First-principles data

According to DFT-LDA, Hf₂Nb₃C₂N₃ (R3m, No. 160) (6 GPa) has a calculated bandgap of 0.00 eV. According to GGA-PBE, LiBaBi (P6̄2m, No. 189) has a calculated bandgap of 0.48 eV. According to WC, NbMoCN (P3m1, No. 156) (ε_biax = +2.4% in the (0001) plane, all other strains zero) has a calculated bandgap of 0.00 eV. At the GW (G0W0 from PBE) level, MgCdZn2O4 (P3m1) (at 8 GPa) shows a calculated bandgap of 1.53 eV.